## GaN, interstitial fluorine atom adjacent to a cadmium atom occupying a gallium lattice site, charge -1, spin 1/2, about C1 symmetry, nucleus: Ga with 4 N at 1.96 to 2.02 Å and 1 F at 1.99 Å, 2.02 Å from the atom with the most spin
PBEsol on HSE06 geometries results
⁶⁹Ga quadrupolar coupling constant CQ: 15.0 MHz
Voronoi spin population of the atom: -0.003 electrons

## beta-Ga2O3, calcium atom occupying a gallium lattice site, charge 0, spin 1/2, on the Ga site with 6 O at a mean 2.00 Å, about C1 symmetry, nucleus: Ga with 4 O at 1.81 to 1.91 Å, 1.91 Å from the atom with the most spin
HSE06 results
⁶⁹Ga quadrupolar coupling constant CQ: 37.1 MHz
quadrupolar asymmetry parameter ηQ: 0.22
Voronoi spin population of the atom: -0.005 electrons
atomic s spin population ρs (PAW sphere): -0.004 electrons
p-orbital spin population in the atom's PAW sphere: -0.009 electrons
d contribution to the site's PAW-sphere spin magnetisation: 0.005 electrons